With r2SCAN, we obtain for a CoAg6Al2(107) slab (I4/mmm) a surface energy σ of 1.24 J/m2.